DFT results

nearest-neighbor N_S–N_S pair on opposite sides of a free-standing 2H-MoS2 monolayer
functional: hybrid DFT (HSE06)
remark: such sites, shapes and spins missed their lab check
total spin magnetisation (q = 0): 0.0 μB
total spin magnetisation (q = -1): 1 μB
total spin magnetisation (q = -2): 0.0 μB

interstitial H near the interface of monoclinic HfO2(001) on amorphous SiO2, 0.5 Å into the amorphous SiO2 from interface 1, bonded to 1 O at charge +1, bonded to 2 Hf at charge -1
functional: hybrid DFT (HSE06)
remark: one site in one model
total spin magnetisation in charge state +1: 0.00 μB
nearest-neighbor distance of the H atom, to O, charge state +1: 0.964 Å
intrinsic atomic orbital (IAO) partial charge of H in charge state +1: 0.41 e

oxygen-vacancy–chlorine complex near the amorphous SiO2/amorphous InGaZnO4 interface (model no. 2), 0.4 Å into the amorphous SiO2 from interface 1
functional: hybrid DFT (HSE06)
remark: one site in one model
total spin magnetisation in charge state +1: 0.00 μB
nearest-neighbor distance of the Cl atom, to Si, charge state +1: 2.116 Å
intrinsic atomic orbital (IAO) partial charge of Cl in charge state +1: -0.17 e

an O dangling bond (backed by two Hf) near the interface of amorphous HfO2 on monolayer WS2, 1.2 Å into the amorphous HfO2 from interface 1
functional: HSE06+D3(BJ)
remark: one site in one model
total spin magnetisation in charge state 0: 1 μB
nearest-neighbor distance of the O atom, to Hf, charge state 0: 2.143 Å
intrinsic atomic orbital (IAO) partial charge of O in charge state 0: -0.50 e
Hirshfeld spin on the main spin-bearing atom, O, q = 0: 0.82 μB

P incorporated in place of trivalent Si (bonded to three Si) near the interface of the HfO2/Si(001) stack, 0.6 Å into the Si from interface 1, the upper (001) face of Si against HfO2
functional: hybrid DFT (HSE06)
remark: one site in one model
total spin magnetisation in charge state 0: 0.00 μB
nearest-neighbor distance of the P atom, to Si, charge state 0: 2.289 Å
intrinsic atomic orbital (IAO) partial charge of P in charge state 0: -0.29 e

silicon dangling bond (three carbon neighbors) with added fluorine near the interface between SiO2 and the (1-100) face of 4H-SiC, 0.4 Å into the 4H-SiC from interface 2
functional: hybrid DFT (HSE06)
remark: one site in one model
total spin magnetisation in charge state 0: 0.00 μB
nearest-neighbor distance of the F atom, to Si, charge state 0: 1.587 Å
intrinsic atomic orbital (IAO) partial charge of F in charge state 0: -0.52 e

an O vacancy with 2 N in place of 2 O beside it near the interface of amorphous Al2O3 on amorphous In3GaZn2O8, 0.4 Å into the amorphous In3GaZn2O8 from interface 1
functional: hybrid DFT (HSE06)
remark: one site in one model
total spin magnetisation in charge state 0: 0.00 μB

O vacancy in the vicinity of the a-InGa3Zn2O8/a-HfO2 interface, 1.0 Å into the amorphous HfO2 from interface 1, at a site bonded to 3 Hf
functional: hybrid DFT (HSE06)
remark: one site in one model
total spin magnetisation in charge state +1: 1 μB
shortest Hf-Hf distance across the vacancy in charge state +1: 3.40 Å
Hirshfeld spin on the main spin-bearing atom, Hf, q = +1: 0.35 μB

interstitial H atom in the vicinity of the a-HfO2/a-In3GaZn2O8 interface, 3.0 Å into the amorphous In3GaZn2O8 from interface 1, bonded to 1 O at charge +1, bonded to 1 Ga + 1 In at charge -1
functional: hybrid DFT (HSE06)
remark: one site in one model
total spin magnetisation in charge state 0: 1 μB
intrinsic atomic orbital (IAO) partial charge of H in charge state 0: 0.05 e
Hirshfeld spin on the main spin-bearing atom, H, q = 0: 0.60 μB

O vacancy near the interface of amorphous Al2O3 on bixbyite In2O3(001), 5.2 Å into the amorphous Al2O3 from interface 1, at a site bonded to 3 Al
functional: hybrid DFT (HSE06)
remark: one site in one model
total spin magnetisation in charge state +2: 0.00 μB
shortest Al-Al distance across the vacancy in charge state +2: 3.85 Å

an O vacancy with added S near the interface of amorphous Al2O3 on amorphous InGaZnO4, 1.5 Å into the amorphous InGaZnO4 from interface 1
functional: hybrid DFT (HSE06)
remark: one site in one model
total spin magnetisation in charge state 0: 0.00 μB
nearest-neighbor distance of the S atom, to Ga, charge state 0: 2.253 Å
intrinsic atomic orbital (IAO) partial charge of S in charge state 0: -0.35 e

interstitial H near the interface of GeO2 on Ge(001), 2.4 Å into the amorphous GeO2 from interface 1, bonded to 1 O at charge +1, bonded to 1 O at charge -1
functional: hybrid DFT (HSE06)
remark: one site in one model; its depth differs with its charge
total spin magnetisation in charge state +1: 0.00 μB
nearest-neighbor distance of the H atom, to O, charge state +1: 1.006 Å
intrinsic atomic orbital (IAO) partial charge of H in charge state +1: 0.40 e

an O vacancy near the interface of SiO2 on Si(111), 3.8 Å into the amorphous SiO2 from interface 2, at a site bonded to 2 Si
functional: hybrid DFT (HSE06)
remark: one site in one model
total spin magnetisation in charge state +2: 0.00 μB
shortest Si-Si distance across the vacancy in charge state +2: 5.41 Å

interstitial H atom in the vicinity of the a-HfO2/a-InGaZnO4 interface, 1.0 Å into the amorphous InGaZnO4 from interface 2, bonded to 1 O at charge +1, bonded to 1 Hf + 1 In at charge -1
functional: hybrid DFT (HSE06)
remark: one site in one model
total spin magnetisation in charge state +1: 0.00 μB
nearest-neighbor distance of the H atom, to O, charge state +1: 0.965 Å
intrinsic atomic orbital (IAO) partial charge of H in charge state +1: 0.33 e

an adatom of S on free-standing monolayer WS2 (2H) under 2% biaxial tension
functional: hybrid DFT (HSE06)
remark: such sites, shapes and spins missed their lab check
total spin magnetisation (q = 0): 0.0 μB

a Ge dangling bond (backed by three Ge) with P in place of the Ge near the interface of Al2O3 on Ge(001), 0.5 Å into the Ge from interface 2, the lower (001) face of Ge against Al2O3
functional: hybrid DFT (HSE06)
remark: one site in one model
total spin magnetisation in charge state 0: 0.00 μB
nearest-neighbor distance of the P atom, to Ge, charge state 0: 2.361 Å
intrinsic atomic orbital (IAO) partial charge of P in charge state 0: -0.06 e